r2SCAN ΔSCF on r2SCAN+rVV10 geometries run on bare Ru(0001), surface Ru atom (bonded to 9 Ru, and to C of the adsorbate; level with the adsorbate-free surface's top heavy atom) beside intact adsorbed 3-hexyne, coverage 0.99 per nm² (remark: its lab check passed, but had no case like this) finished: binding energy Eb of the ruthenium 3d5/2 level with respect to the Fermi energy after calibration to one experimental line = 279.76 eV, Ru 3d5/2 BE shift from the substrate signal = -0.23 eV, initial-state term of ΔEB(Ru 3d5/2) relative to the substrate line = -0.16 eV, final-state term of ΔEB(Ru 3d5/2) relative to the substrate peak = -0.07 eV
PBEsol ΔSCF on r2SCAN+rVV10 geometries run on pristine copper (100) substrate, surface Cu atom (bonded to 12 Cu; 1.7 Å below the surface's top heavy atom; one of 16 alike) finished: binding energy Eb of the copper 2p3/2 level with respect to the Fermi energy after calibration to one experimental line = 932.77 eV, Cu 2p3/2 BE shift from the substrate signal = -0.04 eV
r2SCAN+rVV10 run on fluorinated wurtzite ZnO(10-10), with 11.9 F per nm², O atom (in CHO2; bonded to C, and to Zn of the surface) of reacted HCOOH (split into CHO2 (on Zn) and H (on O)), coverage = 0.75/nm2 (remark: the surface is metastable, as it has a lower form; other products may be lower) finished: d_O-C = 1.23 Å, O–Zn bond length to the surface = 2.00 Å, height above the topmost non-hydrogen atom of the adsorbate-free surface = 0.3 Å
scalar-relativistic CCSD(T) run on neutral Na atom interacting with a neutral Fe atom in vacuum, lowest electronic state found, relative to the separated-atom limit (remark: not checked against measurements) finished: energy relative to the separated atoms at R = 0.45 Å = 786.1 eV, energy relative to the separated atoms at R = 0.5 Å = 569.9 eV, energy relative to the separated atoms at R = 0.6 Å = 323.8 eV, energy relative to the separated atoms at R = 0.7 Å = 199.8 eV, energy relative to the separated atoms at R = 0.8 Å = 128.7 eV, energy relative to the separated atoms at R = 0.9 Å = 82.61 eV
binary-encounter-Bethe (BEB) theory on Hartree-Fock orbitals with an ωB97M-V threshold run on gaseous SiF3(NHtBu), name: (tert-butylamino)trifluorosilane (remark: not checked against measurements) finished: electron-impact ionization rate constant (Maxwellian EEDF, Te = 2 eV) = 1.6e-16 m³/s, electron-impact ionization rate constant (Maxwellian EEDF, Te = 3 eV) = 1.6e-15 m³/s, electron-impact ionization rate constant (Maxwellian EEDF, Te = 5 eV) = 1.3e-14 m³/s, electron-impact ionization rate constant (Maxwellian EEDF, Te = 10 eV) = 8.6e-14 m³/s
LAK on r2SCAN geometries run on amorphous 2:1:2 indium-gallium-zinc oxide, In atom (neighbours O at 2.13, 2.17, 2.18, 2.18, 2.28 and 2.47 Å; nearest metal In at 3.09 Å; 4.49 Å from the defect) at an O vacancy (charge +1; the missing O was bonded to 2 In, 1 Ga and 1 Zn; nearest metals Ga at 1.8 Å, Zn at 1.9 Å, In at 2.7 Å, In at 2.7 Å and Zn at 3.3 Å) (remark: a learned potential made the glass; this form is never the stable one in HSE06) finished: spin-up minus spin-down s-electron count in the atomic PAW sphere = 0.002 electrons, p-orbital spin population in the atom's PAW sphere = 0.001 electrons, on-site d spin population (PAW sphere) = 0.001 electrons
ωB97M-V//ωB97X-D3(BJ) run on gas-phase dissociation GaCl(OEt)⁻ → Ga(OEt) + Cl⁻ (remark: not checked against measurements) finished: reaction energy for dissociation at 0 K = 1.28 eV
harmonic transition-state theory on RPBE//rev-vdW-DF2 run on the reaction SiH2I2* → SiH2I* + I* on Mo(321) (remark: it probably has a faster way to split; no saddle, as the path falls straight to the products; a reactant or product has no intact minimum; further bonds break past the saddle) finished: log10 kb (s⁻¹ per site, unit coverages) at 300 °C = 9.6
LAK on r2SCAN geometries run on amorphous In-Ga-Zn oxide (In:Ga:Zn = 3:1:2), O atom (bonded to 1 In, 1 Ga and 2 Zn at 1.90 to 2.17 Å), defect-free, quenched sample 2 (remark: such values missed their lab check; a learned potential made the glass) finished: ¹⁷O quadrupole coupling constant (C_Q) = -2.90 MHz
LAK on r2SCAN geometries run on amorphous GaZnO_x (Ga/Zn = 1/2), O atom (bonded to 2 Ga and 1 Zn; 3.55 Å from the defect) at an O vacancy (charge +2; the missing O was bonded to 1 Ga and 2 Zn; nearest metals Zn at 2.5 Å, Zn at 2.5 Å, Ga at 2.9 Å, Ga at 3.1 Å and Ga at 3.4 Å) (remark: such values missed their lab check; a learned potential made the glass; includes a lasting rearrangement of the glass) finished: ¹⁷O quadrupole coupling constant (C_Q) = 5.02 MHz
rev-vdW-DF2 run on Rh(CH2CHCH2)(CH2CHCH) on Si-terminated RhSi(011) (MnP prototype, axes b < a < c) (remark: some starts fell apart, so it may be short-lived) finished: nearest-neighbour Rh_ads–Si_surf distance = 2.37 Å, d_min(Rh_ads-Rh_surf) = 2.75 Å, nearest-neighbour C_ads–Si_surf distance = 1.87 Å, nearest-neighbour C_ads–Rh_surf distance = 2.21 Å, maximum Rh-C bond length within the adsorbate = 2.50 Å, length of the longest C-C bond within the adsorbed species = 1.50 Å
rev-vdW-DF2 run on Al(CH3CH(CH2)CH3)Cp adsorbed on Al-terminated Al3Ta(110) finished: adsorbate net charge from Bader charge analysis = -0.31 e, ΔΦ upon adsorption (1 adsorbate per 1.86 nm²) = -0.30 eV, highest unscaled harmonic adsorbate frequency ω_max = 3131 1/cm